Calculated properties

Task: estimate the SevenNet-0 (machine-learned potential) result for InGeSbI6 (P312).
Answer: stiffness matrix element C44 5.12 GPa, isotropic Poisson ratio (VRH) 0.299, longitudinal wave velocity of the polycrystalline aggregate 1.919 km/s, transverse sound velocity vt of the polycrystalline aggregate 1.028 km/s and θD^el 96.10 K

Q: What does MACE-MPA-0 (machine-learned potential) give for ZrHfAlC (P-3m1)?
A: The stiffness matrix element C44 is 89.77 GPa, the isotropic Poisson ratio (VRH) is 0.238, the longitudinal wave velocity of the polycrystalline aggregate is 5.764 km/s, the transverse sound velocity vt of the polycrystalline aggregate is 3.378 km/s and the θD^el is 434.5 K.

Task: estimate the PET-OMAD-S (machine-learned potential) result for Cd5ZnSe2Te4 (P3m1).
Answer: stiffness matrix element C44 12.48 GPa, isotropic Poisson ratio (VRH) 0.352, longitudinal wave velocity of the polycrystalline aggregate 3.323 km/s, transverse sound velocity vt of the polycrystalline aggregate 1.589 km/s and θD^el 169.1 K

Task: estimate the SevenNet-l3i5 (machine-learned potential) result for Ta3Cu2 (I4/mmm).
Answer: stiffness matrix element C44 61.19 GPa, isotropic Poisson ratio (VRH) 0.391, longitudinal wave velocity of the polycrystalline aggregate 4.157 km/s, transverse sound velocity vt of the polycrystalline aggregate 1.757 km/s and θD^el 235.6 K

Q: What does DFT (LDA) give for BaSrAuSb (F-43m)?
A: The stiffness matrix element C44 is 17.93 GPa, the isotropic Poisson ratio (VRH) is 0.296, the longitudinal wave velocity of the polycrystalline aggregate is 3.126 km/s, the transverse sound velocity vt of the polycrystalline aggregate is 1.684 km/s and the θD^el is 179.4 K.

Q: What does SevenNet-0 (machine-learned potential) give for NbRhPtAg (I-4m2)?
A: The stiffness matrix element C44 is 61.20 GPa, the isotropic Poisson ratio (VRH) is 0.416, the longitudinal wave velocity of the polycrystalline aggregate is 4.470 km/s, the transverse sound velocity vt of the polycrystalline aggregate is 1.695 km/s and the θD^el is 226.8 K.

Task: estimate the PET-OMat-S (machine-learned potential) result for Sc3In3GaN7 (R3m).
Answer: stiffness matrix element C44 98.65 GPa, isotropic Poisson ratio (VRH) 0.253, longitudinal wave velocity of the polycrystalline aggregate 7.032 km/s, transverse sound velocity vt of the polycrystalline aggregate 4.045 km/s and θD^el 585.3 K

Q: What does DFT-PBEsol give for ordered In0.25Ga0.5Al0.25Sb (I-42m)?
A: The stiffness matrix element C44 is 34.54 GPa, the isotropic Poisson ratio (VRH) is 0.268, the HV (empirical estimate) is 4.116 GPa, the longitudinal wave velocity of the polycrystalline aggregate is 4.037 km/s, the transverse sound velocity vt of the polycrystalline aggregate is 2.272 km/s and the θD^el is 241.7 K.

Q: What does PET-OMAD-S (machine-learned potential) give for SrPt2ZnCd (I-4m2)?
A: The stiffness matrix element C44 is 25.20 GPa, the isotropic Poisson ratio (VRH) is 0.384, the longitudinal wave velocity of the polycrystalline aggregate is 3.429 km/s, the transverse sound velocity vt of the polycrystalline aggregate is 1.488 km/s and the θD^el is 182.1 K.

Task: estimate the DFT-PBEsol result for AgGa2SbTe2 (I-4m2).
Answer: stiffness matrix element C44 25.86 GPa, isotropic Poisson ratio (VRH) 0.322, longitudinal wave velocity of the polycrystalline aggregate 3.595 km/s, transverse sound velocity vt of the polycrystalline aggregate 1.841 km/s and θD^el 198.6 K

Q: What does PET-OMat-S (machine-learned potential) give for RbZnAs (P-6m2)?
A: The stiffness matrix element C44 is 9.91 GPa, the isotropic Poisson ratio (VRH) is 0.230, the longitudinal wave velocity of the polycrystalline aggregate is 3.542 km/s, the transverse sound velocity vt of the polycrystalline aggregate is 2.098 km/s and the θD^el is 223.7 K.

Task: estimate the MACE-MPA-0 (machine-learned potential) result for HfTiSi (P4/nmm).
Answer: stiffness matrix element C44 93.87 GPa and isotropic Poisson ratio (VRH) 0.299

Task: estimate the AM05 result for PdSiTe (F-43m).
Answer: stiffness matrix element C44 10.47 GPa, isotropic Poisson ratio (VRH) 0.430, longitudinal wave velocity of the polycrystalline aggregate 4.212 km/s, transverse sound velocity vt of the polycrystalline aggregate 1.480 km/s and θD^el 181.5 K

Q: What does DFT-PBEsol give for half-Heusler TiIrSb (F-43m)?
A: The stiffness matrix element C44 is 72.50 GPa, the isotropic Poisson ratio (VRH) is 0.328, the longitudinal wave velocity of the polycrystalline aggregate is 4.984 km/s, the transverse sound velocity vt of the polycrystalline aggregate is 2.520 km/s and the θD^el is 315.4 K.

Q: What does PET-OMat-S (machine-learned potential) give for LaAg2HgSi (I4mm)?
A: The stiffness matrix element C44 is 30.41 GPa, the isotropic Poisson ratio (VRH) is 0.370, the longitudinal wave velocity of the polycrystalline aggregate is 3.333 km/s, the transverse sound velocity vt of the polycrystalline aggregate is 1.516 km/s and the θD^el is 180.6 K.

Task: estimate the PET-MAD-S 1.6 (machine-learned potential) result for FrAu3S2 (P-3m1).
Answer: stiffness matrix element C44 6.89 GPa, isotropic Poisson ratio (VRH) 0.286, longitudinal wave velocity of the polycrystalline aggregate 1.549 km/s, transverse sound velocity vt of the polycrystalline aggregate 0.849 km/s and θD^el 89.76 K